Calculated properties

r²SCAN-D4/SMD//B3LYP-D4 run on the aqueous cleavage of the Ge-H bond of GeF3-H by F⁻, 3 further explicit waters, etchant at 1 mol/L, associative path (remark: this method missed its lab check; ωB97M-V's barriers for Ge and SiGe are far above those from measured etch rates) finished: log10(k_Eyring/s⁻¹) per bond at 25 °C with 1 mol/L etchant = -1.4
HSE06 on r²SCAN geometries run on Ge (space group Fd-3m), In on Ge's site at the 30° Shockley partial, Burgers vector 1/6⟨112⟩, line along ⟨110⟩, glide plane (111), core structure: glide set, with its core atoms paired along the line, one defect per 16.1 Å of line (remark: the same calculation in r2SCAN missed its lab check in Si; an electronic state is unsure) finished: dislocation binding energy of the defect with charge -1, positive if attractive = 0.43 eV
DD-PBE0 on r²SCAN geometries run on single interstitial Mo atom in a-ZrO₂, q = 0 e, averaged over the simulation cells (remark: not checked against measurements; a learned potential made the glass; an electronic state is unsure) finished: barrier to diffuse 10 Å from its lowest-energy site = 3.47 eV
r²SCAN+rVV10 with HSE06 band edges + a hydrogenic model with r²SCAN's band mass run on rhombohedral Bi₂Se₃ (space group R-3m), interstitial boron atom (remark: a lower state may be missing; spin-orbit coupling matters here, and is left out; this method missed its lab check) finished: (+/0) thermodynamic transition level above the valence band edge = 0.81 eV, (+/0) thermodynamic transition level below the conduction band edge = 0.00 eV
PBEsol on r²SCAN+rVV10 geometries run on wurtzite Al₀.₆₇Sc₀.₃₃N(0001) thin-film capacitor with its top and bottom Pt(111) electrodes shorted together, 8 cation planes thick, ordered alloy with zigzag chains of the rarer cation, fcc Pt strained to fit the film, single domain, with 1/3 F added for each outermost cation at its top interface, polarized away from the top interface (remark: not checked against measurements; an interface reacted; includes any change in the interface's reconstruction) finished: energy change from the stoichiometric interface (relative to F2 at 0 K, uncorrected) = -2.21 eV per F added
RPBE-D3//r²SCAN+rVV10 run on MeOH adsorbed on bare anatase TiO2(001), coverage 0.78 per nm², intact (remark: the real surface's reconstruction is left out; the surface is metastable, as it has a lower form; at best metastable, as a reacted form is lower in r2SCAN+rVV10) finished: binding energy to the surface (negative if bound) = -0.82 eV
LAK on r²SCAN geometries run on amorphous InGaZnO4 (cooled at 3 K/ps), Ga atom (bonded to 4 O; 2.72 Å from the defect) at an O vacancy (charge +2; the missing O was bonded to 3 Ga; nearest metals Ga at 1.6 Å, Ga at 2.1 Å, Ga at 2.7 Å, Ga at 2.7 Å and In at 3.2 Å) (remark: such values missed their lab check; a learned potential made the glass; includes a lasting rearrangement of the glass) finished: ⁷¹Ga NMR quadrupolar coupling parameter C_Q = -10.3 MHz
B2GP-PLYP-D3(BJ)//ωB97X-D3(BJ) run on gas-phase dissociative electron attachment e⁻ + Ti(CH2tBu)Cl3 → Ti(CH2tBu)Cl2 + Cl⁻ (remark: not checked against measurements) finished: thermochemical threshold at 0 K = 0.88 eV